Simulation summary

K2SnSi in C2/c by DFT-r2SCAN -> ΔH_f -0.22 eV per atom
BaNd2ZnO5 in I4/mcm, #140 by DFT-r2SCAN (remark: 4f levels left out) -> calculated minimum direct energy gap 3.73 eV
Hg2FeWO6 in P-1 by r²SCAN+U -> calculated minimum direct energy gap 1.27 eV
CoInCl3 in Pnma by r²SCAN+U -> V/N 23.4 Å^3/atom